| Compound | Symmetry | Case | Functional | Remark | Result |
|---|---|---|---|---|---|
| amorphous In-Ga-Zn oxide (In:Ga:Zn = 3:1:2) | - | O atom (bonded to 1 In, 1 Ga and 1 Zn; 2.69 Å from the defect) at an O vacancy holding one H (charge -1; as H on metal; the missing O was bonded to 3 In and 1 Ga; nearest metals In at 2.0 Å, Ga at 2.1 Å, In at 2.2 Å, In at 2.2 Å and Zn at 3.3 Å) | r²SCAN | not checked against measurements; a learned potential made the glass; it may ionize in a larger cell; metals trap two of the electrons, and in HSE06 such forms are almost never as stable as charge +1; without the cell's charged background, about 0.2 eV higher per unit of positive charge; with the core hole its sign may differ | initial-state chemical shift of the O 1s binding energy from its mean in the defect-free film 0.02 eV; initial-state O 1s core-level shift (CLS) from the same atom's binding energy in the pristine structure 0.30 eV |
| GeS2 with an amorphous structure | - | one Cl2 molecule, min.-energy site, 1 cell, d(center–nearest atom) = 3.49 Å in pristine glass, min. contact d(Cl···S) = 2.54 Å | rev-vdW-DF2 on r²SCAN+rVV10 geometries | not checked against measurements; a learned potential made the glass; for the intact gas, which may also react with the glass | ΔE_sol (free gas → dissolved state, negative if exothermic) -0.81 eV |
| monoclinic ZrO2 | P21/c, No. 14 | Y–F defect pair (Y_Zr–F_i), charge -2, atom: Y with 7 O at 2.21 to 2.43 Å and 1 F at 2.43 Å, part of the defect | HSE06 ΔSCF on r²SCAN geometries | such values missed their lab check, which had only other elements | Y 3d core-level binding energy shift relative to substitutional Y on the Zr site in charge state -1 0.17 eV |
| amorphous Ga-Zn mixed oxide with a molar Ga-to-Zn ratio of 1:1 | - | O atom (bonded to 1 Ga and 2 Zn; 2.89 Å from the defect) at interstitial H (charge -1; as H on metal; nearest metals Zn at 1.6 Å, Zn at 1.6 Å, Ga at 2.7 Å, Ga at 3.0 Å and Ga at 3.4 Å) | r²SCAN | such values missed their lab check; a learned potential made the glass; usually not the lowest form at this charge; includes a lasting rearrangement of the glass | ¹⁷O C_Q 5.03 MHz; asymmetry parameter η of the electric field gradient tensor 0.50 |
| GaF3(01-12) slab with one more GaF3 unit | - | reaction Ga(NMe2)2* + F* + HNMe2(g) → Ga(NMe2)3* + HF(g) at the added Ga atom (originally bonded to 6 F), surface unit cell of 2.01 nm² | rev-vdW-DF2//r²SCAN+rVV10 | not checked against measurements; a state may be metastable | reaction energy of the ligand uptake step 0.84 eV |
| α-Al2O3 | R-3c, No. 167 | Hf–vacancy defect pair (Hf_Al–V_Al), lowest-energy configuration for each charge state | DD-r²SCAN | the supercell may bias an open shell's anisotropy; not checked against measurements | strain derivative of the formation energy in charge state 0 under tensile biaxial strain in the (001) plane -240 meV/%; strain derivative of the defect formation energy for uniaxial stress along [100] (tensile strain positive), charge state 0, minimum over defect orientations -123 meV/%; strain sensitivity of the defect formation energy under [100] uniaxial tensile stress, signed maximum over orientations (q = 0) -26 meV/% |
| monoclinic HfO2 | P21/c, No. 14 | N–Nb defect pair (N_O–Nb_Hf), lowest-energy configuration for each charge state | DD-r²SCAN | not checked against measurements | relaxation volume for q = -1, EF at the VBM 1.9 Å3; V_rel (q = -1, EF = CBM) 0.6 Å3 |
| 4H-SiC | P63mc | Al on Si's site next to B on C's site, 4H polytype, charge 0, on the C site with 4 Si at 1.89 Å and the Si site with 4 C at 1.89 to 1.90 Å, atom: Al with 3 C at 1.94 Å and 1 B at 2.30 Å, part of the defect | PBEsol ΔSCF on r²SCAN geometries | such values missed their lab check, which had only other elements | Al 2p core-level binding energy shift relative to substitutional Al on the Si site in charge state -1 0.95 eV |
| InGaZnO4 quenched into the amorphous state at 3 K ps⁻¹ | - | O atom (bonded to 3 In and 1 Ga; 2.96 Å from the defect) at an O vacancy holding one H (charge -1; as H on metal; the missing O was bonded to 2 In and 1 Zn; nearest metals In at 1.8 Å, In at 1.9 Å, Zn at 2.2 Å, Ga at 3.3 Å and Zn at 3.5 Å) | HSE06 on r²SCAN geometries | such values missed their lab check; a learned potential made the glass; it may ionize in a larger cell; metals trap two of the electrons, and in HSE06 such forms are almost never as stable as charge +1 | ¹⁷O C_Q -1.94 MHz |
| the reaction Ir(cyclo[CCHCHCHCH])(cod)* → Ir(cod)* + cyclo[CCHCHCHCH]* on Ir(100) | - | cod: 1,5-cyclooctadiene | RPBE//rev-vdW-DF2 | an adsorbate's ring lies on the surface, and has nearly left its metal; only an estimate, as no saddle converged | forward activation barrier from the adsorbed reactant 0.28 eV |
| reactant complex (RC) for the ligand-exchange reaction SiH2(CH3)2 + BH3 → SiH3CH3 + BH2CH3 in the gas phase | - | singlet state | ωB97X-D3(BJ) | - | length of the Si–C bond that is cleaved in the reaction 1.86 Å; Mayer bond order of the Si–C bond broken in the reaction 1.16; length of the B–H bond that is cleaved in the reaction 1.22 Å; Mayer bond order of the B–H bond broken in the reaction 0.71; d(Si–H) for the bond formed by the reaction 2.00 Å; MBO(Si–H) for the bond formed during the reaction 0.22 |
| reaction Pt(CH3)3Cp(g) + 5 chd(g) → Pt(s) + 5 C6H6(g) + CpH(g) + 3 H2(g) + 3 CH4(g) | - | chd: 1,3-cyclohexadiene | rev-vdW-DF2 | this method missed its lab check, putting depositions too far uphill | reaction energy from total electronic energies -4.29 eV; Gibbs reaction energy at 200 °C, all gases at 1 bar each -8.34 eV; Gibbs reaction energy at 300 °C, all gases at 1 bar each -9.03 eV; Gibbs reaction energy at 400 °C, all gases at 1 bar each -9.72 eV |